| crystal | symmetry | functional | remark | formation energy [eV/atom] | expt. |
|---|---|---|---|---|---|
| RuVO4 | Cmmm, #65 | PBEsol | - | -1.80 | - |
| MnFePt6 | P4/mmm | vdW-DF | doubtful: it includes the strain energy of another functional's geometry | -0.23 | - |
| Sr2ZrSnO6 | P4/mmm, #123 | SevenNet-l3i5 (machine-learned potential) | - | -2.69 | - |
| KScPb2O6 | Amm2, #38 | r2SCAN | - | -1.63 | - |
| Ta4NbVC2N4 | P3m1, #156 | MACE-MPA-0 (machine-learned potential) | - | -0.75 | - |
| MgHg2O3 | Cmc2_1, #36 | LDA | doubtful: it includes the strain energy of another functional's geometry | -1.20 | - |
| SiWS5 | I4mm, #107 | PBEsol | - | 0.13 | - |
| PrLa3MnPt | I-4m2, #119 | PBE | - | -0.29 | - |
| Zr3S2Se4 | C2/m, #12 | PBE | doubtful: it includes the strain energy of another functional's geometry | -1.40 | - |
| Al4PAs3 | Cc | SCAN | doubtful: it includes the strain energy of another functional's geometry | -0.64 | - |
| HfSiO4 | Pmc2_1, #26 | r2SCAN | doubtful: it includes the strain energy of another functional's geometry | -3.28 | HfSiO4 (hafnon (zircon structure), I41/amd): formation enthalpy = -2050.6 kJ/mol (298 K, drop solution calorimetry) |
| GeCP2H5I3 | Amm2, #38 | r2SCAN | - | 0.06 | - |
| IrCu | Cmmm, #65 | SevenNet-l3i5 (machine-learned potential) | - | 0.19 | - |
| WTaS4 | P-3m1, #164 | PBE | doubtful: it includes the strain energy of another functional's geometry | -0.97 | - |
| Ba2TaRuO6 | P4/mmm, #123 | rSCAN | doubtful: it includes the strain energy of another functional's geometry | -2.76 | - |
| BaCdF4 | R-3m, #166 | PBEsol | - | -2.96 | - |